Computed values

- Mn11Pd21 (P4/mmm), absolute temperature 300 K: r2SCAN frequency below which heat is carried in 100 nm grains (50%) 70 cm-1, frequency below which heat is carried in 100 nm grains (90%) 148 cm-1
- CsMnCl3 (R-3m): r2SCAN+U+rVV10 highest mode slope 16.2 cm-1/GPa, highest mode Gruneisen parameter 1.37, least Gruneisen parameter of modes from 50 cm-1 0.3, bulk modulus 25 GPa
- La2MgTiO6 (P21/c): r2SCAN strongest infrared line 346 cm-1, strongest infrared line's intensity 1785 km/mol, total infrared intensity 11252 km/mol, highest polar longitudinal frequency 682 cm-1
- ZnWO3F2 (Cmcm): r2SCAN (remark: has imaginary modes) most imaginary phonon frequency -32 cm-1, highest phonon frequency 1058 cm-1, highest longitudinal phonon frequency at gamma 1058 cm-1